Calculated properties

## monoclinic Ca4GeBi (space group C2/c)
DFT (r2SCAN) results
Drude plasma frequency: 2.06 eV
rms band velocity at the Fermi level: 4.99 ×10⁵ m/s
ρ0 × λ: 66.6 ×10⁻¹⁶ Ω m²
minimum plasma energy ħω_p: 0.48 eV
largest intraband plasma frequency: 3.47 eV
ρ0λ along the best axis: 24.9 ×10⁻¹⁶ Ω m²

## tetragonal Ba4BiP (space group P4/mmm)
r²SCAN+rVV10 results
formation energy: -0.99 eV atom⁻¹

## tetragonal ZrTi2Ni2 (space group P4/mbm)
DFT (r2SCAN) results
absolute value of eQV_zz/h at the titanium nucleus: 11.1 MHz
highest NQR transition frequency for Ti: 2.16 MHz
EFG Vzz (Ni): -3.12 ×10²¹ V/m²
EFG asymmetry (Ni): 0.76
absolute value of eQV_zz/h at the nickel nucleus: 12.2 MHz
highest NQR transition frequency for Ni: 6.67 MHz

## monoclinic Dy(IO3)3 (space group P21/c)
r²SCAN shifted to the HSE06 gap results
refractive index at 589 nm for light polarized along b: 1.97
n(589 nm) at 40° from c: 2.02
refractive index at 589 nm for light polarized at 49° to a: 2.07

## orthorhombic LuY7O12 (space group I212121)
r²SCAN shifted to the HSE06 gap results
n(0): 1.89
high-frequency dielectric constant: 3.57
index of refraction n for 589 nm light: 1.92
optical anisotropy Δn in the long-wavelength limit: 0.001
birefringence value (Δn) at λ = 589 nm: 0.001
constringence: 45

## monoclinic FeNiPd4 (space group C2/m)
DFT (r2SCAN) results
mean Bader charge on iron atoms: 0.71 e
mean Bader charge on nickel atoms: 0.18 e
mean Bader charge on palladium atoms: -0.22 e

## Sr2AuSi (space group Amm2)
DFT (r2SCAN) results
Drude plasma frequency: 2.81 eV
rms band velocity at the Fermi level: 4.23 ×10⁵ m/s
ρ0 × λ: 28.7 ×10⁻¹⁶ Ω m²
minimum plasma energy ħω_p: 1.70 eV
largest intraband plasma frequency: 3.62 eV
ρ0λ along the best axis: 19.1 ×10⁻¹⁶ Ω m²

## monoclinic Sr2CeTcO6 (space group P21/c)
DFT (r2SCAN) results
maximum sphere-projected spin moment: 1.66 μ_B
avg. spin splitting (VBM − 1 eV to VBM): 0.006 eV
splitting between spin-up and spin-down bands averaged over the bottom 1 eV of empty states: 0.007 eV
stabilization energy of the best altermagnetic state over the best competing magnetic state: 0.8 meV per magnetic atom

## cubic MgPdCu4 (space group F-43m)
DFT (r2SCAN) results
nearest-neighbour spacing d(Cu–Cu): 2.41 Å
shortest Mg–Cu distance: 2.82 Å
shortest Pd–Cu distance: 2.82 Å

## hexagonal SrAgAu (space group P-6m2)
DFT (r2SCAN) results
Ag 4d PDOS per atom integrated over occupied states: 9.9
centroid of the occupied Ag 4d PDOS (EF = 0): -4.95 eV
Au 5d PDOS per atom integrated over occupied states: 9.9
centroid of the occupied Au 5d PDOS (EF = 0): -4.48 eV

## ScRhSi2 (space group Pnma)
DFT (r2SCAN) results
reflectivity (450 nm): 52 %
reflectivity (550 nm): 52 %
reflectivity (633 nm): 49 %
reflectivity (650 nm): 48 %

## monoclinic Rb5IO6 (space group C2/m)
DFT (r2SCAN) results
shortest I–O distance: 1.91 Å
shortest Rb–O distance: 2.76 Å

## monoclinic KAgS2 (space group C2/c)
r²SCAN+rVV10 results
mh* (7° from c): 0.61 m0
hole effective mass along the b axis: 0.83 m0
valence-band hole effective mass at an angle of 7° to the reciprocal axis a*: 1.4 m0

## RbTl2ZnBr5 (space group I4/mcm)
r²SCAN+rVV10 results
formation energy: -1.24 eV atom⁻¹

## triclinic Ag2NiTeO6 (space group P-1)
DFT (r2SCAN) results
site-averaged Ni spin moment (incl. induced contributions): 1.9 μ_B

## monoclinic Au8InSi2 (space group C2/m)
DFT (r2SCAN) results
avg. Bader vol. (Au): 20.6 Å^3
avg. Bader vol. (In): 17.1 Å^3
avg. Bader vol. (Si): 10.4 Å^3